α-quartz SiO2 in P3_221, pair made of a lithium interstitial and a vacant silicon site, charge -2, spin 1/2, about C1 symmetry, nucleus: O with 1 Si at 1.60 Å and 1 Li at 1.89 Å, with the most spin; DD-PBE0 on HSE06 geometries (remark: HSE06, which gave the structure, may spread the hole too far); a_iso(¹⁷O): -66.2 MHz; electron–nuclear dipolar coupling constant T for ¹⁷O (A∥ = A_iso + 2T): -111 MHz; ¹⁷O NQCC: -12.0 MHz; spin-up minus spin-down electron count in the atom's Voronoi cell: 0.712 electrons